Calculated properties

Task: estimate the DFT (r2SCAN) result for Nb3Ru4Cu (I4/mmm).
Answer: free-carrier plasma frequency 2.8 eV, Fermi velocity vF (rms) 0.35 ×10⁶ m/s, ω_log 19 meV, α²F(ω)/ω-weighted RMS phonon energy 21 meV, λ⟨ω²⟩ 220 meV² and median phonon energy weighted by α²F(ω)/ω 19 meV

Q: What does DFT (r2SCAN) give for ErBi2O4Br (P4/mmm)?
A: The frequency of the most intense Raman mode is 59 cm^-1, the area fraction of the most intense Raman line in per cent is 34, the scattering efficiency of the strongest Raman line is 310 ×10⁻⁹ per cm per sr, the differential Raman cross section per unit volume summed over all lines is 920 ×10⁻⁹ per cm per sr and the mean ε∞ is 5.34.

Q: What does r²SCAN+U+rVV10 give for VCl3 (P-1) (at 300 K)?
A: The κL along a is 6.0 W/(m K), the lattice thermal conductivity along the b axis is 5.7 W/(m K) and the lattice thermal conductivity along [001] is 2.2 W/(m K).

Task: estimate the r²SCAN with spin–orbit coupling result for positive charge carriers (holes) in Na5ReO6 (C2/m) (remark: The holes are so heavy that they may hop rather than move in bands, which the calculation assumes).
Answer: Seebeck coefficient S at T = 600 K and doping concentration 1e+18 cm⁻³ 915 uV/K, Seebeck coefficient S at T = 600 K and doping concentration 1e+19 cm⁻³ 717 uV/K, Seebeck coefficient S at T = 600 K and doping concentration 1e+20 cm⁻³ 518 uV/K and Seebeck coefficient S at T = 600 K and doping concentration 1e+21 cm⁻³ 319 uV/K

Q: What does r²SCAN with spin–orbit coupling give for positive charge carriers (holes) in tetragonal ZrOS (P4/nmm)?
A: The Seebeck coefficient S at T = 900 K and doping concentration 1e+18 cm⁻³ is 642 uV/K, the Seebeck coefficient S at T = 900 K and doping concentration 1e+19 cm⁻³ is 450 uV/K, the Seebeck coefficient S at T = 900 K and doping concentration 1e+20 cm⁻³ is 260 uV/K and the Seebeck coefficient S at T = 900 K and doping concentration 1e+21 cm⁻³ is 104 uV/K.

Task: estimate the DFT (r2SCAN) result for CaZr(AsO4)2 (I-4m2) (remark: signs depend on the cell's orientation).
Answer: linear EO (Pockels) coefficient r51 3.29 pm/V and linear EO (Pockels) coefficient r13 2.64 pm/V

Task: estimate the r²SCAN+U result for Ba2Fe2O5 (Imma).
Answer: u_rms(O) along a at 298 K 0.095 Å, square root of the b-axis mean-square displacement of O at 298 K 0.093 Å and root-mean-square displacement of oxygen along the c axis at 298 K 0.098 Å

Task: estimate the hybrid DFT (HSE06) result for Ba4LaTiNb3O15 (P3m1).
Answer: high-frequency dielectric constant 4.59, index of refraction 2.14, birefringence Δn 0.131, sub-bandgap reflectance 0.132 and electronic polarizability αe 43.3 Å³ per formula unit

Task: estimate the DFT (r2SCAN) result for Na2BSO4F3 (P-1).
Answer: ω_max 1291 cm^-1, highest zone-centre LO frequency 1291 cm^-1, phonon band center 465 cm^-1, first-moment Debye temperature 893 K, maximum phonon gap width Δω_max 179 cm^-1 and phonon zero-point energy EZP 86.5 meV atom⁻¹

Task: estimate the DFT (r2SCAN) result for α-alane (AlH3).
Answer: max. polar LO freq. 1972 cm^-1

Q: What does r²SCAN with spin–orbit coupling give for positive charge carriers (holes) in layered perovskite RbLaNb2O7 (Imma) (remark: The holes are so heavy that they may hop rather than move in bands, which the calculation assumes)?
A: The Seebeck coefficient S at T = 900 K and doping concentration 1e+18 cm⁻³ is 859 uV/K, the Seebeck coefficient S at T = 900 K and doping concentration 1e+19 cm⁻³ is 661 uV/K, the Seebeck coefficient S at T = 900 K and doping concentration 1e+20 cm⁻³ is 463 uV/K and the Seebeck coefficient S at T = 900 K and doping concentration 1e+21 cm⁻³ is 268 uV/K.

Task: estimate the DFT (r2SCAN) result for TaGe (P2_13).
Answer: Ta phonon band center 136 cm^-1 and Ge phonon band center 190 cm^-1

Task: estimate the r²SCAN+rVV10 result for vacancy-ordered double perovskite Rb2TiCl6 (Fm-3m) (remark: without LO-TO splitting).
Answer: top zone-centre optical mode 333 cm^-1

Task: estimate the r²SCAN+U result for β-Sr2VO4.
Answer: dNN(V–O) 1.76 Å and dNN(Sr–O) 2.46 Å

Task: estimate the r²SCAN+U and HSE06 result for TiV7O12 (P1).
Answer: high-frequency dielectric constant 8.64, vibrational part of the static dielectric constant 17.7, index of refraction 2.94, birefringence Δn 0.821, sub-bandgap reflectance 0.242 and electronic polarizability αe 35.0 Å³ per formula unit

Task: estimate the r²SCAN+rVV10 result for demicheleite-(Br) (BiSBr) (at 300 K).
Answer: frequency at which the normalised accumulated lattice thermal conductivity for 100 nm crystallites reaches 50% 38 cm^-1 and frequency at which the normalised accumulated lattice thermal conductivity for 100 nm crystallites reaches 90% 104 cm^-1

Task: estimate the PBEsol with spin–orbit coupling result for TaSi2 (I4/mmm).
Answer: free-carrier plasma frequency 5.6 eV, Fermi velocity vF (rms) 0.79 ×10⁶ m/s, ω_log 25 meV, α²F(ω)/ω-weighted RMS phonon energy 31 meV, λ⟨ω²⟩ 280 meV² and median phonon energy weighted by α²F(ω)/ω 32 meV
In experiments on TaSi2 (P6222), the plasma energy is 2.6 eV (optical).

Q: What does DFT (r2SCAN) give for Zn2NF (Pna2_1)?
A: The max. polar LO freq. is 809 cm^-1.

Task: estimate the DFT (r2SCAN) result for GeSi7 (P-43m).
Answer: one-dimensional r.m.s. amplitude of vibration of germanium atoms at 298 K 0.077 Å and one-dimensional r.m.s. amplitude of vibration of silicon atoms at 298 K 0.078 Å

Q: What does DFT (r2SCAN) give for Sr4CaO5 (I4/m) (at 300 K)?
A: The frequency at which the normalised accumulated lattice thermal conductivity for 100 nm crystallites reaches 50% is 80 cm^-1 and the frequency at which the normalised accumulated lattice thermal conductivity for 100 nm crystallites reaches 90% is 197 cm^-1.

Task: estimate the r²SCAN with spin–orbit coupling result for positive charge carriers (holes) in Sr(OH)I (Pnma).
Answer: Seebeck coefficient S at T = 900 K and doping concentration 1e+18 cm⁻³ 783 uV/K, Seebeck coefficient S at T = 900 K and doping concentration 1e+19 cm⁻³ 584 uV/K, Seebeck coefficient S at T = 900 K and doping concentration 1e+20 cm⁻³ 386 uV/K and Seebeck coefficient S at T = 900 K and doping concentration 1e+21 cm⁻³ 193 uV/K

Task: estimate the DFT (r2SCAN) result for AgCu2PS4 (Pmn2_1).
Answer: u_rms(Ag) along a at 298 K 0.167 Å, square root of the b-axis mean-square displacement of Ag at 298 K 0.164 Å, root-mean-square displacement of silver along the c axis at 298 K 0.132 Å, u_rms(Cu) along a at 298 K 0.125 Å, square root of the b-axis mean-square displacement of Cu at 298 K 0.133 Å and root-mean-square displacement of copper along the c axis at 298 K 0.121 Å

Q: What does DFT (r2SCAN) give for Ag2MgSnS4 (I-4)?
A: The refractive index n⊥ for polarisation normal to c is 2.435 and the nc is 2.401.

Q: What does r²SCAN with spin–orbit coupling give for positive charge carriers (holes) in Ge3TeSe2 (P3m1) (remark: The undoped crystal's own electrons and holes change the coefficient by 10 μV/K or more up to 10¹⁸ per cm³ at 600 K and up to 10¹⁹ at 900 K, and the second set's often at heavier doping and lower temperature too. Those values, of which some even have their sign reversed, hang on the gap, and on giving electrons and holes the same relaxation time. r2SCAN usually makes a gap too narrow. HSE06 gives these bands a gap of 0.55 eV)?
A: The Seebeck coefficient S at room temperature and doping concentration 1e+18 cm⁻³ is 469 uV/K, the Seebeck coefficient S at room temperature and doping concentration 1e+19 cm⁻³ is 274 uV/K, the Seebeck coefficient S at room temperature and doping concentration 1e+20 cm⁻³ is 102 uV/K and the Seebeck coefficient S at room temperature and doping concentration 1e+21 cm⁻³ is 44 uV/K.